DFT results

With r2SCAN meta-GGA, we obtain for a (0001) film of Cu2Sn3 (about 8 Å thick, with Au for the outermost Cu) an electron work function of 4.29 eV.

Calculations on monoclinic C1 Mo2 N3 Nb2 (110) (P2/m) (slab thickness = 5.1 Å) with HSE06 hybrid DFT yield an electron work function of 3.65 eV.

Calculations on a thin film exposing the (100) face of Zr$_2$PdH$_2$ (zirconium palladium hydride) (approximately 8 Å thick) with r2SCAN meta-GGA yield an electron work function of 3.84 eV.

Calculations on tetragonal Rh-Sn compound RhSn$_2$ (101) (I4/mcm) (slab thickness = 6.4 Å) with r2SCAN meta-GGA yield an electron work function of 4.38 eV.

Calculations on the (100) face of tetragonal Ti$_2$RuSi$_2$ (titanium ruthenium silicide) (P4/mbm) (slab thickness = 6.1 Å) with N12 yield an electron work function of 4.02 eV.

With r2SCAN meta-GGA, we obtain for monoclinic Ta-W-Mo compound TaW$_2$Mo$_8$ (001) (C2/m) (slab thickness = 5.9 Å) an electron work function of 3.81 eV.

With HSE06 hybrid DFT, we obtain for the (11$\bar{2}$0) face of hexagonal BaPd$_2$Ge (barium palladium germanide) (P6$_3$/mmc) (slab thickness = 6.6 Å) (remark: doubtful) an electron work function of 2.91 eV.

Calculations on tetragonal Ti-Rh-Cu compound TiRhCu (110) (I4mm) (slab thickness = 6.7 Å) with r2SCAN meta-GGA yield an electron work function of 4.53 eV.

With r2SCAN meta-GGA, we obtain for monoclinic Mg-In-Ga compound Mg$_7$In$_2$Ga$_2$ (100) (C2/m) (slab thickness = 3.4 Å) an electron work function of 3.52 eV.

Calculations on the (101) face of tetragonal Mg$_2$Sc$_2$Ir$_4$B (magnesium scandium iridium boride) (I4/mmm) (slab thickness = 9.4 Å) with HSE06 hybrid DFT yield an electron work function of 4.03 eV.

With DFT (PBEsol), we obtain for tetragonal Au-Cu-In compound Au$_4$Cu$_4$In (100) (I4/m) (slab thickness = 16.1 Å) an electron work function of 4.52 eV.

Calculations on the (110) surface of AgCuIn2Bi2 (F222) (7.2 Å film) with HSE06 hybrid DFT yield an electron work function of 4.19 eV.

Calculations on the (100) surface of Pd8AuIn2 (C2/m) (13.4 Å film) with HSE06 hybrid DFT yield an electron work function of 4.35 eV.

With r2SCAN meta-GGA, we obtain for trigonal Sr-Ni compound Sr$_2$Ni$_3$ (10$\bar{1}$0) (P$\bar{3}$m1) (slab thickness = 3.5 Å) an electron work function of 3.13 eV.

With TASK, we obtain for tetragonal Ba-La compound BaLa$_4$ (101) (I4/mmm) (slab thickness = 7.3 Å) an electron work function of 2.14 eV.

Calculations on monoclinic Ba-Au-Cu compound Ba$_3$Au$_4$Cu$_2$ (001) (C2/m) (slab thickness = 8.7 Å) with r2SCAN+SOC yield an electron work function of 2.86 eV.

With r2SCAN meta-GGA, we obtain for the (11-20) surface of NiAu2Sb6 (P-31m) (13.6 Å film) an electron work function of 4.72 eV.

Calculations on tetragonal Ba-Rh-Sn compound BaRh$_4$Sn$_6$ (001) (I$\bar{4}$2m) (slab thickness = 4.8 Å) with optB88-vdW yield an electron work function of 4.62 eV.

Calculations on tetragonal Mg-Sc-Ir compound MgSc$_5$Ir$_4$ (110) (P4/mmm) (slab thickness = 4.4 Å) with r2SCAN meta-GGA yield an electron work function of 3.62 eV.

With SCAN+rVV10, we obtain for the (110) surface of MgScZrIr (F-43m) (4.7 Å film) an electron work function of 3.86 eV.

With DFT-LDA, we obtain for tetragonal Sc-Ni-Al compound ScNi$_5$Al$_4$ (110) (P4/mmm) (slab thickness = 6.1 Å) an electron work function of 4.45 eV.

Calculations on tetragonal Zr-Pd-Ag compound ZrPdAg (110) (I4mm) (slab thickness = 12.3 Å) with r2SCAN meta-GGA yield an electron work function of 4.25 eV.

Calculations on orthorhombic La-Fe-Ag compound La$_5$FeAg$_2$ (100) (Pbam) (slab thickness = 9.1 Å) with HISS yield an electron work function of 2.78 eV.

With HSE06 hybrid DFT, we obtain for a thin film exposing the (110) face of Hf-Pt-Au compound HfPt$_2$Au (roughly 12 Å in thickness, outermost Au sites occupied by Cu) an electron work function of 4.52 eV.

With DFT (PBEsol), we obtain for monoclinic Sc-Ni-Al compound ScNiAl$_4$ (110) (P2$_1$/m) (slab thickness = 11.4 Å) an electron work function of 4.10 eV.

With DFT (PBEsol), we obtain for a thin film exposing the (100) face of FeRh$_2$Ge (iron rhodium germanide) (roughly 8 angstroms thick, using the ordered phase's crystallographic axes, outermost iron atoms replaced by cobalt) an electron work function of 4.73 eV.

Calculations on orthorhombic Br2 Cl2 Cu1 Rb2 (110) (Cmce) (slab thickness = 9.8 Å) with DFT (PBEsol) (remark: doubtful: the run may have ended in a false, metastable or unconverged electronic or spin state) yield an electron work function of 5.28 eV.

Calculations on tetragonal Ti-Mo-Au compound Ti$_2$MoAu (110) (P4/mmm) (slab thickness = 11.3 Å) with r2SCAN+SOC yield an electron work function of 4.33 eV.

Calculations on the (0001) surface of Mg2RuIn (P63/mmc) (16.7 Å film) with r2SCAN meta-GGA yield an electron work function of 3.28 eV.

Calculations on the (10$\bar{1}$0) face of hexagonal Yb$_3$AuIn$_3$Ge$_2$ (ytterbium gold indium germanide) (P$\bar{6}$2m) (slab thickness = 6.3 Å) with r2SCAN meta-GGA yield an electron work function of 3.58 eV.

With r2SCAN+rVV10, we obtain for cubic Cr-Rh compound CrRh$_3$ (111) (Pm$\bar{3}$m) (slab thickness = 6.5 Å) an electron work function of 4.90 eV.

Calculations on cubic Mg-Ru-Ir-Sn compound MgRuIrSn (110) (F$\bar{4}$3m) (slab thickness = 6.7 Å) with HSE06 hybrid DFT yield an electron work function of 4.44 eV.